First-principles data

Formula, Case, Functional, Remark, Barrier for the same area of wall without the defect [eV]
lanthanum replacing hafnium paired with a vacancy of oxygen at the 180-degree domain wall on (010) in polar orthorhombic (Pca21) HfO2, "no sign change of the tetragonal X_2⁻ mode, polar layers in register, net charge +1, defect at fractional positions (0, 0, 0) and (-0.25, -0.25, 0.25) of the nonpolar parent, O site with CN = 3, wall area 53 Å² per defect, wall migration by the shift-inside path (O stays in its cation tetrahedron)", r2SCAN on r2SCAN+rVV10 geometries, not checked against measurements, 0.282